Computed values

β-Si3N4(0001) with 6.0 NH2 and 6.0 NH per nm², B atom (in BClH2N; bonded to N and Cl, and to N of the surface) of the adsorbed product of the step N-BCl2* + NH3 → N-BCl(NH2)* + HCl (earlier: BCl3 binds at N-H and loses Cl as HCl), coverage 0.67 per nm²
functional: PBEsol ΔSCF on r2SCAN+rVV10 geometries
remark: its lab check passed, but had no case like this; the product may have lower forms
B 1s XPS binding energy referred to the vacuum level of the surface before adsorption and calibrated to a single measured peak: 195.20 eV

α-cristobalite SiO2(101) with 4.9 single silanols per nm², Sn atom (in C6H20HfN3O3Sn; bonded to 3 O and N, and to 2 O of the surface) of the adsorbed product of the step Sn-O-H* + Hf(NMe2)4 → Sn-O-Hf(NMe2)3* + HNMe2 (earlier: SnCl4 binds at O-H and loses Cl as HCl, then H2O replaces the grafted group's Cl with OH, releasing HCl (three times)), coverage 0.61 per nm²
functional: PBEsol ΔSCF on r2SCAN+rVV10 geometries
remark: its lab check passed, but had no case like this; its calibration, in a metal, may not carry over; the product may have lower forms; less sure, as electrons probably drifted into a level that the hole pulls down
Sn 3d5/2 XPS binding energy referred to the vacuum level of the surface before adsorption and calibrated to a single measured peak: 492.57 eV

CsCl-type ScRh, geometry optimized at the r²SCAN level
functional: DFT (r2SCAN)
ballistic conductance per unit area across the (001) plane: 0.422 ×10¹⁵ S/m²
ballistic conductance per unit area across the (110) plane: 0.436 ×10¹⁵ S/m²
ballistic conductance per unit area across the (111) plane: 0.440 ×10¹⁵ S/m²

free-standing β-Ga2O3 (001) slab (C2/m phase) with 6 cation layers, 2×1 slab supercell, top and bottom each binding 1 H2O per 37 Å² cell, (hkl) in the 12.2 × 3.0 × 5.8 Å setting
functional: LDA on r2SCAN+rVV10 geometries
remark: not checked against measurements
energy relative to the bulk β (C2/m) phase and free H2O at 0 K: 99.3 meV per cation

reaction RuF* + H* → Ru* + HF* on Ru/Si-terminated CsCl-type RuSi(110)
functional: harmonic transition-state theory on rev-vdW-DF2
remark: this method missed its lab check on barriers; the saddle is only one stage's, and another may be higher; DFT didn't follow the whole path
log10 of the forward rate coefficient in s⁻¹ per surface site at 200 °C, for unit coverages of the reactants: 2.5
log10 of the forward rate coefficient in s⁻¹ per surface site at 300 °C, for unit coverages of the reactants: 4.6
log10 of the forward rate coefficient in s⁻¹ per surface site at 400 °C, for unit coverages of the reactants: 6.0
log₁₀(k_−1/s⁻¹), reverse step, per site with θ = 1 for each reacting adsorbate, T = 300 °C: 12.5

zirconium silicide Zr2Si [I4/mcm], zirconium self-interstitial
functional: DFT-PBEsol
remark: not checked against measurements
defect formation energy (effective), E_f^eff, for the on-stoichiometry crystal at 300 °C: 5.86 eV

half-monolayer (2×1) phase of O in triply coordinated sites on Mo(110), surface Mo atom (bonded to H, O and 10 Mo; 1.2 Å below the adsorbate-free surface's top heavy atom) beside reacted MeSH (split into CH3S (on Mo) and H (on Mo)), at a coverage of 0.89/nm²
functional: PBEsol ΔSCF on r2SCAN+rVV10 geometries
remark: its lab check passed, but had no case like this; other products may be lower
Mo 3d5/2 binding energy (referenced to the Fermi level, calibrated to one measured line): 228.01 eV
ΔEB(Mo 3d5/2) relative to the substrate line: 0.12 eV

MgCu2 [Fd-3m]
functional: DFT-PBEsol
remark: not checked against measurements
squared free-carrier (Drude) plasma energy: 56.2 eV²